Simulation summary

With LDA, we obtain for IrN in #216 an electronic density of states near the Fermi level (within about 0.2 eV) of 0.563 states/eV per atom and a mean Fermi speed of 5.854 10⁵ m/s.
Calculations on Ti2ZrRuN4 in P-6m2 (at 6 GPa) with WC yield an electronic density of states near the Fermi level (within about 0.2 eV) of 0.658 states/eV per atom.
With N12, we obtain for V3Rh3Co2 in Immm an electronic density of states near the Fermi level (within about 0.2 eV) of 1.165 states/eV per atom, a spin polarization near EF of 2.21 % and a maximum local spin moment of 0.467 μ_B.
With HSE06, we obtain for MnP-type WP an electronic density of states near the Fermi level (within about 0.2 eV) of 0.280 states/eV per atom, a shear modulus (VRH average) of 140.9 GPa, a modulus of elasticity (Hill average) of 355.7 GPa, a Voigt-Reuss-Hill Poisson ratio ν_VRH of 0.262, a polycrystalline longitudinal sound velocity of 5.927 km s⁻¹ and an isotropic aggregate VS of 3.365 km s⁻¹.
Calculations on Ti3AuIn2 in P4/mmm (+3% biaxial strain in the (001) plane) with optB88-vdW yield an electronic density of states near the Fermi level (within about 0.2 eV) of 0.948 states/eV per atom.
With LDA, we obtain for CrB-type MoB (remark: doubtful: the k-mesh, or the interpolation on it, may be too coarse) an electronic density of states near the Fermi level (within about 0.2 eV) of 0.454 states/eV per atom and a mean Fermi speed of 5.713 10⁵ m/s.
Calculations on SnCo₇ in #225 (under uniaxial strain of +2.4% in the [110] direction, other dimensions fixed) with LAK yield an electronic density of states near the Fermi level (within about 0.2 eV) of 0.757 states/eV per atom, a spin polarization near EF of -62.31 % and a maximum local spin moment of 1.993 μ_B.
With r2SCAN, we obtain for PbMoTiC in #186 an electronic density of states near the Fermi level (within about 0.2 eV) of 0.366 states/eV per atom.